At the PBE+D3(BJ) level, a two-dimensional (2D) nanosheet of indium(III) telluride (space group R-3m, rhombohedral) (1L) shows a work function Φ of 5.29 eV.
According to DFT-LDA, a neutral zinc vacancy defect in sphalerite (zinc sulfide) (32 atoms/cell) (remark: doubtful: the moment doesn't fit the electron count, so bands are partly filled on this k-mesh) has a total magnetization of the cell of 0.881 μB and a highest spin magnetic moment among all atomic sites of 0.136 μB.
According to r2SCAN meta-GGA, sulfur replacing chlorine (next to 2 Li and 4 Na) in Na4Li2MnCl8 (space group I4/mmm, tetragonal) (substitution level 1/16) (remark: doubtful: the moment doesn't fit the electron count, so bands are partly filled on this k-mesh) has a total magnetization of the cell of 10.33 μB and a highest spin magnetic moment among all atomic sites of 4.335 μB.
At the HSEsol level, a neutral boron vacancy defect in AlBAs2 (space group P-4m2, tetragonal) (32 atoms/cell) (remark: doubtful: the k-mesh, or the interpolation on it, may be too coarse) shows a total magnetization of the cell of 0.000 μB and a highest spin magnetic moment among all atomic sites of 0.000 μB.
According to GGA-PBEsol, the Nb2AsP(010) surface (space group Pc, monoclinic) (4.8 Å thick film) has a work function Φ of 4.71 eV.
According to GGA-PBE, the rhombohedral aluminum carbide(10-11) surface (space group R-3m, rhombohedral) (8.7 Å thick film) has an EA of 2.83 eV.
According to GGA-PBE, a neutral lattice vacancy in silver (space group Fm-3m, cubic) (27-atom supercell, elemental reference states) (remark: doubtful) has a formation energy E_f of 0.66 eV. Experimentally, Ag (Fm-3m) has a vacancy formation energy of 1.1 eV (average of experimental values).
According to MACE-MPA-0+D3(BJ) (machine-learned potential), PbAl2SnO6 (space group R3) has a formation energy per atom of -2.30 eV/atom.
According to HSE06@PBE, GeSi2N4 (space group Pm, monoclinic) has a calculated band gap Eg of 5.20 eV.
According to GGA-PBEsol, the PtPb4(101) surface (space group P4/nbm, tetragonal) (4.4 Å thick film) has a specific surface energy of 0.49 J m-2.
According to GGA-PBEsol, the NbVO5(010) surface (space group Cm, monoclinic) (3.7 Å thick film) has a specific surface energy of 0.53 J m-2.
At the GGA-PBEsol level, titanium replacing gallium (next to 4 P) in In4Ga2P3Sb3 (space group P3m1, trigonal) (16.7% Ti doping) shows a cell length a of 4.283 angstrom, a unit-cell edge length c of 21.13 angstrom, a ⟨d⟩ from the doped site to its 4 NNs of 2.504 angstrom and a relative change in volume per atom of -0.080 %.
According to GGA-PBEsol, the B-tantalum pentoxide(001) surface (space group C2/c, monoclinic) (13.4 Å thick film) has an EA of 5.71 eV. In experiments on Ta2O5 (phase not stated), the electron affinity is 3.2 eV.
According to rigid-ion Morse (force field), tin dioxide (space group P42/nmc, tetragonal) has a highest Γ-point phonon frequency of the simulation cell of 792.3 1/cm.
According to GGA-PBE, a neutral molybdenum vacancy defect in dimolybdenum nitride (space group P63/mmc, hexagonal) (24 atoms/cell) has an avg. 1NN radial relaxation around the defect (+ outward, − inward) of 0.064 angstrom and a maximum displacement of a host atom from its unrelaxed position of 0.179 angstrom.
At the GGA-PBEsol level, a neutral Si vacancy (site 2 of 2) in GeSi5N8 (space group I-4) (28-atom cell, from the pure elements) shows a formation energy E_f of 10.47 eV.
According to HSE06 hybrid DFT, the zinc blende boron phosphide(110) surface (8.0 Å thick film) has an ionisation energy of 6.23 eV.
At the GGA-PBEsol level, the RuIr(10-10) surface (space group P-3m1, trigonal) (4.7 Å thick film) shows a mean nearest-neighbour (NN) spacing of 2.592 angstrom, a distance between the top and bottom atomic planes of the slab of 2.832 angstrom and a shortest interatomic distance d_min of 2.573 angstrom.
At the GGA-PBEsol level, indium replacing bismuth (site 1 of 2) in PtBiSb (space group R3, rhombohedral) (25% In doping) shows a D(E) averaged from about 0.4 eV below to about 0.4 eV above EF of 0.442 states/eV per atom.
According to PW91, CoCu (space group P-6m2, hexagonal) (remark: doubtful: it includes the strain energy of another functional's geometry) has a formation energy per atom of 0.17 eV/atom.
According to PET-OMAD-S+D3(BJ) (machine-learned potential), Ga4AlSb5 (space group R3m) has a lowest q = 0 optical phonon frequency ν_opt (minus sign if imaginary) of 30.42 1/cm.
At the GGA-PBEsol level, the Si2CGe(11-20) surface (space group P3m1, trigonal) (5.2 Å thick film) shows a specific surface energy of 0.68 J m-2.
According to r2SCAN meta-GGA, the Sc4YN5(100) surface (space group C2/m, monoclinic) (18.8 Å thick film) has a calculated direct band gap of 0.578 eV.
According to PET-OMat-S (machine-learned potential), FeCo4 (space group C2/m, monoclinic) has a mean atomic volume of 11.0 Å³/atom.
According to GGA-PBE, Fe5Ni (space group R-3m, rhombohedral) has a D(E) averaged from about 0.2 eV below to about 0.2 eV above EF of 0.938 states/eV per atom, a spin polarisation in the vicinity of the Fermi level of -48.27 % and a highest spin magnetic moment among all atomic sites of 2.806 μB.
According to PBE+D3(BJ), a neutral selenium antisite on the niobium site in NbMoSe4 (space group P-6m2, hexagonal) (24 atoms/cell) has a D(E) averaged from about 0.4 eV below to about 0.4 eV above EF of 0.248 states/eV per atom.
At the MACE-MPA-0 (machine-learned potential) level, Ga2AlAsSb2 (space group Imm2) shows a compression modulus of 53 GPa.
According to GGA-PBEsol, the InGaN2(11-20) surface (space group P3m1, trigonal) (6.7 Å thick film) has a specific surface energy of 1.40 J m-2.
At the LDA (VWN) level, Ti7Nb3Si6 (space group P-62m) shows a D(E) averaged from about 0.4 eV below to about 0.4 eV above EF of 0.872 states/eV per atom.
At the PBE+D3(BJ) level, antifluorite magnesium stannide (remark: doubtful) shows a D(E) averaged from about 0.2 eV below to about 0.2 eV above EF of 0.104 states/eV per atom.
According to GGA-PBEsol, Ga substituting for Si (site 3 of 3) in Sn2GeSi5 (space group Cmm2) (1 in 20) has a cell length a of 8.062 angstrom, a b of 8.111 angstrom, a unit-cell edge length c of 5.793 angstrom, a ⟨d⟩ from the doped site to its 4 NNs of 2.506 angstrom and a relative change in volume per atom of 0.406 %.
At the MACE-MPA-0 (machine-learned potential) level, a neutral chromium antisite on the tungsten site (next to 4 C and 2 N) in CrW3C2N2 (space group Fmm2, orthorhombic) (biaxially strained by -2.4% in the (001) plane (ordered-cell indices), supercell of 24 atoms, chemical potentials of the pure elements) shows a formation energy E_f of -0.53 eV.